First-principles data

1. Te-doped tetragonal HfO$_2$ (P42/nmc) with 3.12% of the cation sites substituted, σ = 0, single SQS configuration, Hf$_{31}$TeO$_{64}$: r2SCAN+rVV10 (remark: the tetragonal cell is distorted, and is tetragonal only on average; the cell is held, and may deform if free; the atoms moved further after the cell was relaxed, which leaves some stress) average Born effective charge of Te 5.59 e, average Born effective charge of Hf 5.27 e, average Born effective charge of O -2.64 e